Computed values

At the r2SCAN+rVV10 level, CsCdIrBr₆ (#149) shows an electron effective mass in the ab plane of 4.8 m₀ and a m_e*[001] of 4.1 m₀.